initially bare rutile TiO2(110), after adsorbing 3.5 HBr per nm², 1.15 nm² cell by RPBE//r²SCAN+rVV10 (remark: sensitive to the slab's thickness) -> shift of the vacuum level from the unmodified surface (against the potential deep in the slab) 0.64 eV
initially bare bixbyite-type In₂O₃(111) after O → 2 Cl exchange at 3.4 O sites per nm², 1.78 nm² cell by r²SCAN+rVV10 (remark: a rebuilt layer, which a real surface needn't reach) -> shift of the vacuum level from the unmodified surface (against the potential deep in the slab) 0.73 eV
initially bare amorphous InGaZnO4, after replacing 1.7 O per nm² by 2 Br each, 1.16 nm² cell by RPBE//r²SCAN+rVV10 (remark: one patch of a glass that a learned potential made) -> shift of the vacuum level from the unmodified surface (against the potential deep in the slab) 0.28 eV
silicon (111), monolayer hydrogen-terminated (one H per top Si atom), after 7.8 H per nm² are replaced by iodine, 1.15 nm² cell by RPBE//r²SCAN+rVV10 (remark: r2SCAN+rVV10 missed its lab check on level shifts) -> shift of the vacuum level from the unmodified surface (against the potential deep in the slab) 0.22 eV
2D MoS₂ (one monolayer thick) after swapping 5.7 S atoms per square nanometre for Cl, 1.40 nm² cell by rev-vdW-DF2//r²SCAN+rVV10 (remark: a rebuilt layer, which a real surface needn't reach) -> shift of the vacuum level from the unmodified surface (against the potential deep in the slab) -0.62 eV
a rearranged form of bare β-Ga2O3(010), after adsorbing 20.4 H per nm², 1.37 nm² cell by HSE06//r²SCAN+rVV10 (remark: a rebuilt layer, which a real surface needn't reach) -> shift of the vacuum level from the unmodified surface (against the potential deep in the slab) -1.38 eV
hydroxylated rutile SnO2(110), with 4.7 terminal OH and 4.7 bridging OH per nm², after replacing 7.0 OH per nm² by Cl, 1.29 nm² cell by rev-vdW-DF2//r²SCAN+rVV10 (remark: sensitive to the slab's thickness) -> shift of the vacuum level from the unmodified surface (against the potential deep in the slab) 1.02 eV
initially bare AlN(10-10), after adsorbing 1.1 HBr per nm², 0.93 nm² cell by rev-vdW-DF2//r²SCAN+rVV10 -> shift of the vacuum level from the unmodified surface (against the potential deep in the slab) 0.55 eV
originally bare m-ZrO₂(1̄11) slab with 1.5 S atoms/nm² substituted on O sites, 1.33 nm² cell by r²SCAN+rVV10 -> shift of the vacuum level from the unmodified surface (against the potential deep in the slab) 0.51 eV
rearranged fluorinated m-HfO₂(1̄11) with surface F, after 4.6 O/nm² are each replaced by 2 F, 1.31 nm² cell by r²SCAN+rVV10 (remark: a rebuilt layer, which a real surface needn't reach) -> shift of the vacuum level from the unmodified surface (against the potential deep in the slab) -0.31 eV
(101̄0)-oriented β-Si₃N₄ with HCl adsorbed on its bare surface to an areal density of 0.8 nm⁻², 1.32 nm² cell by rev-vdW-DF2//r²SCAN+rVV10 (remark: a rebuilt layer, which a real surface needn't reach) -> shift of the vacuum level from the unmodified surface (against the potential deep in the slab) -0.15 eV
initially unpassivated, dimerized germanium (100) in the buckled p(2×2) structure, after adsorbing 9.4 hydrogen atoms per nm², 1.28 nm² cell by rev-vdW-DF2//r²SCAN+rVV10 (remark: a rebuilt layer, which a real surface needn't reach; r2SCAN+rVV10 missed its lab check on level shifts) -> shift of the vacuum level from the unmodified surface (against the potential deep in the slab) -0.06 eV